Computed values

| formula | symmetry | method | result |
|---|---|---|---|
| Cl8 Cs3 K1 Zn2 | P$\bar{3}$m1, No. 164 | r²SCAN+rVV10 | mean Bader charge on cesium atoms 0.89 e; mean Bader charge on potassium atoms 0.84 e; mean Bader charge on zinc atoms 1.17 e; mean Bader charge on chlorine atoms -0.73 e |
| Cu1 F12 Pt2 | P$\bar{1}$, No. 2 | r²SCAN+U+rVV10 | mean Bader charge on copper atoms 1.53 e; mean Bader charge on platinum atoms 2.28 e; mean Bader charge on fluorine atoms -0.51 e |
| Y2PtTe | R-3m | r²SCAN+rVV10 | mean Bader charge on yttrium atoms 1.76 e; mean Bader charge on platinum atoms -2.14 e; mean Bader charge on tellurium atoms -1.39 e |
| Ca1 Ga3 Pd4 Sr2 | P$\bar{4}$m2, No. 115 | r²SCAN | mean Bader charge on strontium atoms 1.40 e; mean Bader charge on calcium atoms 1.29 e; mean Bader charge on palladium atoms -1.01 e; mean Bader charge on gallium atoms -0.01 e |
| Cl2 Mg3 O6 Te2 | C2/m, No. 12 | r²SCAN+rVV10 | mean Bader charge on magnesium atoms 1.76 e; mean Bader charge on tellurium atoms 2.34 e; mean Bader charge on chlorine atoms -0.84 e; mean Bader charge on oxygen atoms -1.38 e |
| C8H4N8 | P21 | r²SCAN+rVV10 | mean Bader charge on carbon atoms 0.26 e; mean Bader charge on hydrogen atoms 0.10 e; mean Bader charge on nitrogen atoms -0.31 e |
| Mn4 P4 V5 | I4/m, No. 87 | r²SCAN | mean Bader charge on vanadium atoms 0.99 e; mean Bader charge on manganese atoms 0.28 e; mean Bader charge on phosphorus atoms -1.52 e |
| As1 O1 Sb1 Sr4 | I4mm, No. 107 | r²SCAN+rVV10 | mean Bader charge on strontium atoms 1.42 e; mean Bader charge on antimony atoms -2.08 e; mean Bader charge on arsenic atoms -2.07 e; mean Bader charge on oxygen atoms -1.53 e |
| Ge2 Pd1 Ti2 | C2/m, No. 12 | r²SCAN | mean Bader charge on titanium atoms 1.33 e; mean Bader charge on palladium atoms -0.89 e; mean Bader charge on germanium atoms -0.88 e |
| In1 Mg8 Pd2 | C2/m, No. 12 | r²SCAN | mean Bader charge on magnesium atoms 1.41 e; mean Bader charge on palladium atoms -4.11 e; mean Bader charge on indium atoms -3.03 e |
| Pb2Cd3(SeO3)4I2 | P2/c | r²SCAN | mean Bader charge on lead atoms 1.37 e; mean Bader charge on cadmium atoms 1.43 e; mean Bader charge on selenium atoms 2.03 e; mean Bader charge on iodine atoms -0.64 e; mean Bader charge on oxygen atoms -1.15 e |
| LiPbGaF6 | P312 | r²SCAN | mean Bader charge on lithium atoms 0.92 e; mean Bader charge on lead atoms 1.67 e; mean Bader charge on gallium atoms 2.19 e; mean Bader charge on fluorine atoms -0.80 e |
| Ag2 Cs2 Se4 U1 | C2/m, No. 12 | r²SCAN+rVV10 | mean Bader charge on cesium atoms 0.78 e; mean Bader charge on silver atoms 0.23 e; mean Bader charge on uranium atoms 1.97 e; mean Bader charge on selenium atoms -0.99 e |
| Se2 Te1 | P2$_1$, No. 4 | r²SCAN+rVV10 | mean Bader charge on tellurium atoms 0.41 e; mean Bader charge on selenium atoms -0.20 e |
| Ca1 Cr1 La1 O6 V1 | Pc, No. 7 | r²SCAN+U | mean Bader charge on calcium atoms 1.61 e; mean Bader charge on lanthanum atoms 2.15 e; mean Bader charge on chromium atoms 1.88 e; mean Bader charge on vanadium atoms 2.20 e; mean Bader charge on oxygen atoms -1.31 e |
| Cr1 Mo1 P1 | Pnma, No. 62 | r²SCAN | mean Bader charge on molybdenum atoms 0.64 e; mean Bader charge on chromium atoms 0.69 e; mean Bader charge on phosphorus atoms -1.33 e |
| Fe2 O18 Se6 Sr3 | R$\bar{3}$c, No. 167 | r²SCAN+U | mean Bader charge on strontium atoms 1.71 e; mean Bader charge on iron atoms 2.00 e; mean Bader charge on selenium atoms 2.04 e; mean Bader charge on oxygen atoms -1.19 e |
| Cl6 Cs2 Pb1 Zn1 | Fm$\bar{3}$m, No. 225 | r²SCAN+rVV10 | mean Bader charge on cesium atoms 0.88 e; mean Bader charge on lead atoms 1.33 e; mean Bader charge on zinc atoms 1.24 e; mean Bader charge on chlorine atoms -0.72 e |
| Au3 La2 Mg1 Sn4 | P$\bar{4}$m2, No. 115 | r²SCAN | mean Bader charge on lanthanum atoms 1.58 e; mean Bader charge on magnesium atoms 1.54 e; mean Bader charge on gold atoms -1.20 e; mean Bader charge on tin atoms -0.28 e |
| Cu1 Fe1 Li1 O4 | Imma, No. 74 | r²SCAN+U | mean Bader charge on lithium atoms 0.91 e; mean Bader charge on copper atoms 1.29 e; mean Bader charge on iron atoms 1.95 e; mean Bader charge on oxygen atoms -1.04 e |
| Ga1 O6 Sm3 | Cmc2$_1$, No. 36 | r²SCAN | mean Bader charge on samarium atoms 2.19 e; mean Bader charge on gallium atoms 1.84 e; mean Bader charge on oxygen atoms -1.40 e |
| As3 Ca3 Ga1 | Pnma, No. 62 | r²SCAN | mean Bader charge on calcium atoms 1.43 e; mean Bader charge on gallium atoms 0.53 e; mean Bader charge on arsenic atoms -1.60 e |
| Co1 Fe1 Li2 O4 | C2/c, No. 15 | r²SCAN+U | mean Bader charge on lithium atoms 0.90 e; mean Bader charge on cobalt atoms 1.69 e; mean Bader charge on iron atoms 1.87 e; mean Bader charge on oxygen atoms -1.34 e |
| ScCoSn | Cmcm | r²SCAN | mean Bader charge on scandium atoms 1.43 e; mean Bader charge on cobalt atoms -0.68 e; mean Bader charge on tin atoms -0.75 e |